silylation channel of the gas-phase VCl4 + Si2Cl6 reaction leading to V(SiCl3)Cl3 + SiCl4 by PBE0-D3(BJ)//ωB97X-D3(BJ) (remark: not checked against measurements) -> heat of reaction ΔH at 298 K 19.7 kJ/mol
the gas-phase protolysis SiH2Cl2 + PH3 → PH2SiH2Cl + HCl by PW6B95-D3(BJ)//ωB97X-D3(BJ) -> heat of reaction ΔH at 298 K 72.5 kJ/mol
gas-phase reaction CH3CH2N(CH3)CH3 → CH3CH2NCH3 + CH3 by CCSD(T)//PBE0-D3(BJ) (remark: not checked against measurements) -> ΔH_rxn at 298 K 322.9 kJ/mol
protonolysis reaction Nb(OH)F4(g) + H2O(g) → Nb(OH)2F3(g) + HF(g) by PBE0-D3(BJ)//ωB97X-D3(BJ) (remark: the same calculation in ωB97M-V missed its lab check on transition metals' reaction enthalpies) -> heat of reaction ΔH at 298 K 29.6 kJ/mol